First-principles data

Q: What does r2SCAN+D3(BJ)-ATM give for a neutral vacant strontium site in SrLa2InN (P4/mmm, no. 123) (supercell of 30 atoms)?
A: The density of electronic states g(E) within roughly 0.4 eV on either side of the Fermi level is 0.541 states/eV per atom.

Q: What does DFT (PBEsol) give for SrCa3Rh (P-1, no. 2)?
A: The θ_D from elastic constants is 202.2 K.

Q: What does DFT-LDA give for a phosphorus-for-selenium substitution (site 4 of 4) in BaGe3Se4 (Pm, no. 6) (1 of 16 replaced) (remark: doubtful: the cells may differ in a second way, such as a distortion that only some of them made, so their differences needn't come from the stated change)?
A: The theoretical max. energy gap near E_F is 0.433 eV and the theoretical ε(lowest unoccupied) − ε(highest occupied) is 0.000 eV.

Q: What does DFT (PBEsol) give for an In2Sn(100) slab (C2/m, no. 12) (10.0 Å slab)?
A: The work function φ is 3.87 eV.

Task: estimate the DFT (PBEsol) result for a nickel-for-palladium substitution in Mg5Pd (P31m, no. 157) (1 of 12 replaced).
Answer: density of electronic states g(E) within roughly 0.4 eV on either side of the Fermi level 0.390 states/eV per atom

Task: estimate the HSE06 hybrid DFT result for a neutral vacant platinum site in Pt6ZnSb (Fm-3m, no. 225) (supercell of 32 atoms).
Answer: density of electronic states g(E) within roughly 0.4 eV on either side of the Fermi level 0.399 states/eV per atom

Task: estimate the DFT (PBEsol) result for CuAlSeTe (Cc, no. 9).
Answer: bulk modulus B_0 65 GPa

Q: What does r2SCAN meta-GGA give for a germanium-for-silicon substitution (site 1 of 4) in ordered Sn0.2Si0.8C (Cm, no. 8) (1 of 12 replaced)?
A: The cell parameter a is 10.56 Å, the lattice parameter b is 3.178 Å, the c-axis lattice parameter is 7.814 Å, the mean dopant–neighbour distance over the 4 closest atoms is 1.981 Å and the volume change per atom is 0.987 %.

Q: What does HSE06 hybrid DFT give for a MnOF2(010) slab (P2_1/c, no. 14) (7.4 Å slab)?
A: The maximum spin magnetic moment on a single atom is 4.137 μ_B.

Task: estimate the PET-OMat-S (machine-learned potential) result for Mn6SiGe3 (R3m).
Answer: bulk modulus B_0 114 GPa

Task: estimate the HSE06 hybrid DFT result for a nickel-for-palladium substitution (next to 1 Te) in Pd13Te3 (Fd-3m, no. 227) (1 of 26 replaced).
Answer: energy of substitution 0.67 eV

Task: estimate the PET-OMat-S (machine-learned potential) result for CoRu5Ni6Cu3 (P31m, no. 157).
Answer: bulk modulus B_0 210 GPa

Task: estimate the r2SCAN meta-GGA result for Ru4Co3NiAl8 (I4/mmm, no. 139).
Answer: density of electronic states g(E) within roughly 0.4 eV on either side of the Fermi level 0.425 states/eV per atom and energy relative to the composition-weighted average of RuCoAl2 and RuNiAl2 in their P4/mmm forms -5.121 meV per atom

Task: estimate the r2SCAN meta-GGA result for neutral antisite thallium on the barium sublattice in Ba2TlPCl2 (P-6m2, no. 187) (supercell of 24 atoms).
Answer: theoretical max. energy gap near E_F 0.398 eV and theoretical ε(lowest unoccupied) − ε(highest occupied) 0.398 eV

Task: estimate the HSE03+SOC result for a MgLaAgIn(110) slab (F-43m, no. 216) (5.1 Å slab).
Answer: theoretical band gap E_g 0.00 eV

Q: What does HSE06 hybrid DFT give for a zinc-for-indium substitution in InPb2I5 (Fmmm, no. 69) (1 of 4 replaced)?
A: The cell parameter a is 12.64 Å, the lattice parameter b is 12.60 Å, the c-axis lattice parameter is 15.59 Å, the mean dopant–neighbour distance over the 10 closest atoms is 3.727 Å and the volume change per atom is -0.586 %.

Q: What does BLYP give for ordered Mg1.5Zn0.5In (P4/mmm, no. 123)?
A: The density of electronic states g(E) within roughly 0.4 eV on either side of the Fermi level is 0.385 states/eV per atom.

Q: What does DFT (PBEsol) give for Ti2Co3Al2 (R3m, no. 160) (remark: doubtful: two programs disagree under PBEsol)?
A: The spin polarisation of the electronic states near the Fermi level is -17.81 %.

Q: What does SevenNet-l3i5 (machine-learned potential) give for a carbon-for-nitrogen substitution (6-fold site) in strontium mononitride (C2/m, no. 12) (1 of 16 replaced)?
A: The energy of substitution is 3.45 eV.

Task: estimate the HSE06 hybrid DFT result for Cd5HgSbSe5 (R3, no. 146) (intermediate pair configuration).
Answer: theoretical max. energy gap near E_F 0.779 eV and theoretical ε(lowest unoccupied) − ε(highest occupied) 0.000 eV

Q: What does r2SCAN meta-GGA give for a (100)-oriented surface of okayamalite (Ca2B2SiO7) (10.6 Å slab)?
A: The theoretical band gap E_g is 5.38 eV.

Task: estimate the optB88-vdW result for Hg substituting for Au (next to 4 In and 4 Sb) in Au3In3BiSb2 (P3m1) (1 in 12) (remark: doubtful: it includes the strain energy of another functional's geometry).
Answer: energy of substitution 0.72 eV

Q: What does optB88-vdW give for a manganese-for-ruthenium substitution in BaNiRuGe2 (I-4m2, no. 119) (1 of 5 replaced)?
A: The density of electronic states g(E) within roughly 0.4 eV on either side of the Fermi level is 0.471 states/eV per atom.

Q: What does r2SCAN+D4 give for Be2Mg4Te3Se2S (Cm, no. 8)?
A: The electron effective mass m* is 0.29 m₀.